Q: What does PBEsol on r2SCAN+rVV10 geometries give for a short-circuited Ru(0001)/Hf0.5Zr0.5O2(111)/Ru(0001) capacitor with a polar Pca2_1 film (6 cation planes thick, ordered alloy, hcp Ru strained to fit the film, abrupt single-domain model, polarization counted from cubic fluorite, polarized from bottom to top, with one added O atom in the top electrode, one per 45 Å², neutral cell) (remark: not checked against measurements)?
A: The formation energy of the added O (relative to O2 at 0 K, uncorrected) is 0.10 eV.